{"compound": "Sc2TiZn", "space_group": "P4/mmm", "method": "DFT-PBEsol", "volume [Å³ per atom]": 18.9}
{"compound": "monoclinic Au2 C2 N2 O1 S1", "space_group": "Pm, no. 6", "method": "HSE06+D3", "lowest optical phonon at the zone centre (negative if imaginary) [cm⁻¹]": 40.48}